When the (0001) surface of rhombohedral Fe2O3 (iron sesquioxide) (R-3c, rhombohedral) (slab thickness = 8.9 Å) is calculated with PBE+U, the magnetic moment per atom is 1.99 μB per atom.